Simulation summary

Within HSE06, Cu8Au (#139) is found to have an electronic density of states near the Fermi level (within about 0.2 eV) of 0.222 states/eV per atom.
Within BEEF-vdW, the (110) surface of Pd4Cu (I4/mmm) (3.9 Å film) (remark: doubtful) is found to have an electronic density of states near the Fermi level (within about 0.2 eV) of 1.830 states/eV per atom.
Ga4RhSc5 (110) (#123) (7.0 Å thin film) was studied in PBEsol, where its electronic density of states near the Fermi level (within about 0.2 eV) equals 1.046 states/eV per atom.
The (100) surface of IrSn4 (P4/nbm) (12.7 Å film) was studied in LDA (remark: doubtful), where its electronic density of states near the Fermi level (within about 0.2 eV) equals 0.558 states/eV per atom.
Within PBEsol, Te (311) (#221) (9.5 Å thin film) (remark: doubtful) is found to have an electronic density of states near the Fermi level (within about 0.2 eV) of 0.439 states/eV per atom.
AuSrP (#119) was studied in TASK, where its electronic density of states near the Fermi level (within about 0.2 eV) equals 0.058 states/eV per atom.
BaPt2Al2 (P4/nmm) was studied in PBEsol, where its electronic density of states near the Fermi level (within about 0.2 eV) equals 0.577 states/eV per atom.
Within PBEsol, TbPd2Sn (Fm-3m) is found to have an electronic density of states near the Fermi level (within about 0.2 eV) of 2.184 states/eV per atom, a Fermi-surface average of v_F of 1.265 10⁵ m/s, a spin polarization around the Fermi energy of -75.74 % and a largest atomic spin magnetic moment of 5.896 Bohr magnetons.
YLaBC2 (#107) was studied in PBEsol, where its electronic density of states near the Fermi level (within about 0.2 eV) equals 0.291 states/eV per atom, its stiffness matrix element C11 equals 212.8 GPa, its stiffness matrix element C12 equals 83.80 GPa, its stiffness matrix element C13 equals 16.77 GPa, its stiffness matrix element C33 equals 313.1 GPa and its stiffness matrix element C44 equals -10.74 GPa.
Zn2AgPd8 (100) (#12) (19.6 Å thin film) was studied in optPBE-vdW, where its electronic density of states near the Fermi level (within about 0.2 eV) equals 0.826 states/eV per atom.
HgGd (110) (#221) (15.7 Å thin film) was studied in r2SCAN, where its electronic density of states near the Fermi level (within about 0.2 eV) equals 0.810 states/eV per atom, its spin polarization around the Fermi energy equals 19.16 % and its largest atomic spin magnetic moment equals 7.506 Bohr magnetons.
BaSi (010) (#62) (8.1 Å thin film) was studied in PBEsol, where its electronic density of states near the Fermi level (within about 0.2 eV) equals 1.054 states/eV per atom.